Computed values

r²SCAN run on Ti4Cd5N3 (titanium cadmium nitride) [R3m] finished: area-averaged γ of the equilibrium crystal shape (ECS) = 0.66 J/m^2, proportion of the equilibrium particle surface occupied by the dominant facet type = 57 %, particle flatness (Wulff model) = 2.87, elongation of the equilibrium crystal habit = 1, Wulff shape sphericity Ψ = 0.71, E_f of a 5 nm nanoparticle = -0.917 eV atom⁻¹
r²SCAN run on CaTiN2 (calcium titanium nitride) [P4/nmm] finished: area-averaged γ of the equilibrium crystal shape (ECS) = 1.26 J/m^2, proportion of the equilibrium particle surface occupied by the dominant facet type = 46 %, particle flatness (Wulff model) = 1.17, elongation of the equilibrium crystal habit = 1, Wulff shape sphericity Ψ = 0.92, E_f of a 5 nm nanoparticle = -1.501 eV atom⁻¹